[r²SCAN+rVV10+SOC] Mg3Cd (Pm-3m): density of states within about 0.2 eV of the Fermi level = 0.380 states/eV per atom
[DFT (PBEsol)] SrCdSi (I-4m2): density of states within about 0.2 eV of the Fermi level = 0.535 states/eV per atom, shear modulus (Hill average) = 27.40 GPa, Young's modulus (Hill average) = 69.50 GPa, elastic constant C11 = 72.30 GPa, elastic constant C12 = 39.41 GPa, elastic constant C13 = 28.75 GPa
[DFT (r2SCAN)] Ca3ZnAl3In2 (P-62m, No. 189): density of states within about 0.2 eV of the Fermi level = 0.363 states/eV per atom
[HSE12s] Cu2NiAl3 (P4/mmm, No. 123): density of states within about 0.2 eV of the Fermi level = 0.151 states/eV per atom
[DFT (PBEsol)] Ca2Cu (I4/mmm, No. 139) (remark: doubtful): density of states within about 0.2 eV of the Fermi level = 0.878 states/eV per atom
[hybrid DFT (HSE06)] SrMgZn4 (P6/mmm): density of states within about 0.2 eV of the Fermi level = 0.345 states/eV per atom
[WC] Sc2S (P4/nmm, No. 129), -0.75% biaxial strain in the (100) plane: density of states within about 0.2 eV of the Fermi level = 0.794 states/eV per atom
[r²SCAN+SOC] PtAuAg2 (P-6m2, No. 187): density of states within about 0.2 eV of the Fermi level = 0.331 states/eV per atom, mean Fermi velocity = 9.380 10⁵ m/s
[optPBE-vdW] Zr3MoW2Si3 (Amm2, No. 38): density of states within about 0.2 eV of the Fermi level = 1.047 states/eV per atom
[r²SCAN+rVV10] Ag2PtCuAl2 (C2): density of states within about 0.2 eV of the Fermi level = 0.326 states/eV per atom
[BEEF-vdW] Ni2CuGa (I-4m2, No. 119): density of states within about 0.2 eV of the Fermi level = 0.575 states/eV per atom, mean Fermi velocity = 4.674 10⁵ m/s, Drude plasma energy (mean over directions) = 5.501 eV, Drude plasma energy (in the basal plane) = 5.010 eV, Drude plasma energy (along c) = 6.370 eV, resistivity times mean free path, ρλ (mean over directions) = 8.649 10⁻¹⁶ Ω m²
[DFT-LDA] Ag3BiTe4 (C2/m, No. 12): density of states within about 0.2 eV of the Fermi level = 0.382 states/eV per atom
[vdW-DF-cx] Ba4CuZn (P4/mmm, No. 123): density of states within about 0.2 eV of the Fermi level = 1.098 states/eV per atom
[DFT (PBEsol)] HfAuCu4 (F-43m, No. 216), at 4 GPa: density of states within about 0.2 eV of the Fermi level = 0.525 states/eV per atom
[r²SCAN+SOC] VTaC (P21/m, No. 11): density of states within about 0.2 eV of the Fermi level = 0.318 states/eV per atom
[TM] Ge2Si2C (R3m, No. 160): density of states within about 0.2 eV of the Fermi level = 0.127 states/eV per atom
[hybrid DFT (HSE06)] RhZn2Ga (P63/mmc, No. 194): density of states within about 0.2 eV of the Fermi level = 0.384 states/eV per atom
[MS-B86bl] Y4SbS3 (Cmmm, No. 65): density of states within about 0.2 eV of the Fermi level = 0.372 states/eV per atom
[WC] TiVW2 (F-43m, No. 216): density of states within about 0.2 eV of the Fermi level = 1.293 states/eV per atom, mean Fermi velocity = 4.493 10⁵ m/s
[SOGGA11] MgHfIr2 (Fm-3m): density of states within about 0.2 eV of the Fermi level = 0.102 states/eV per atom, Drude plasma energy (mean over directions) = 1.915 eV, resistivity times mean free path, ρλ (mean over directions) = 81.41 10⁻¹⁶ Ω m²
[DFT (r2SCAN)] Ga3B2P3Sb2 (R3m, No. 160), -0.5% biaxial strain in the (0001) plane: density of states within about 0.2 eV of the Fermi level = 0.108 states/eV per atom, energy relative to the unstrained cell = 0.577 meV/atom, mean in-plane stress, positive in tension = -0.904 GPa
[DFT (r2SCAN)] ordered CuS0.5Te0.5 (P-4m2, No. 115), +2.4% biaxial strain in the (100) plane: density of states within about 0.2 eV of the Fermi level = 0.646 states/eV per atom, mean Fermi velocity = 4.553 10⁵ m/s, Drude plasma energy (mean over directions) = 4.646 eV, resistivity times mean free path, ρλ (mean over directions) = 12.71 10⁻¹⁶ Ω m², energy relative to the unstrained cell = 7.025 meV/atom, mean in-plane stress, positive in tension = 2.026 GPa
[r²SCAN+D3(BJ)] Y3B2 (R-3m, No. 166): density of states within about 0.2 eV of the Fermi level = 0.984 states/eV per atom
[HSE06+D3(BJ)] ordered Zr0.5Ti0.5Se2 (P2/m, No. 10), -3% uniaxial strain along [010]: density of states within about 0.2 eV of the Fermi level = 0.075 states/eV per atom, energy relative to the unstrained cell = 8.048 meV/atom, uniaxial stress, positive in tension = -3.787 GPa
[SCAN+rVV10] SnSTe (C2/m), +1.6% biaxial strain in the (100) plane, other dimensions held: density of states within about 0.2 eV of the Fermi level = 0.168 states/eV per atom
[DFT-LDA] Ca2YS3 (P-3m1, No. 164): density of states within about 0.2 eV of the Fermi level = 0.210 states/eV per atom
[DFT (PBEsol)] TaNi2Si2 (I4/mmm, No. 139): density of states within about 0.2 eV of the Fermi level = 0.498 states/eV per atom
[DFT (r2SCAN)] Y2Pt3PdSi2 (P3m1, No. 156): density of states within about 0.2 eV of the Fermi level = 0.406 states/eV per atom
[DFT-LDA] MoRu (Pmma, No. 51): density of states within about 0.2 eV of the Fermi level = 1.219 states/eV per atom, mean Fermi velocity = 3.625 10⁵ m/s
[DFT (PBEsol)] InGa2N2As (P3m1), at 15 GPa: density of states within about 0.2 eV of the Fermi level = 0.093 states/eV per atom
[r²SCAN+D3(BJ)] Sr2GaSn (Amm2, No. 38): density of states within about 0.2 eV of the Fermi level = 0.348 states/eV per atom, mean Fermi velocity = 3.917 10⁵ m/s
[TPSS] cubic titanium monocarbide, +1.5% uniaxial strain along [110], other dimensions held: density of states within about 0.2 eV of the Fermi level = 0.149 states/eV per atom, energy relative to the unstrained cell = 2.578 meV/atom, uniaxial stress, positive in tension = 7.112 GPa